1. amorphous InGaZnO4 with 2 Cl substituted for each O at 0.9 per nm², from the bare surface, recoil ejection of ZnCl from the surface, single trajectory, E_recoil = 12.04 eV, ZnCl with its bridging ligands kicked collectively along the outward normal, 2 Zn–O + 1 Zn–Cl + 1 Cl–Zn bonds to the surface, Zn depth 1.37 Å below the top atom, cell area 1.16 nm², 0 K: r2SCAN molecular dynamics (remark: a learned potential made the glass) rise of the ZnCl (at 92.63 fs) 3.52 Å, rise of the ZnCl (at 113.88 fs) 4.03 Å, rise of the ZnCl (at 138.23 fs) 4.52 Å, rise of the ZnCl (at 167.68 fs) 5.04 Å